First-principles data

ReLaPO (P4/nmm) / r²SCAN / mass per unit volume 8.74 g/cm³ / energy relative to the most stable decomposition products 11 meV atom⁻¹ / atomization energy per atom 6.40 eV per atom / DOS at the Fermi level 0.31 per eV per atom
MgLa$_{5}$ (Cmmm) / r²SCAN / mass per unit volume 5.72 g/cm³ / energy relative to the most stable decomposition products 35 meV atom⁻¹ / DOS at the Fermi level 1.36 per eV per atom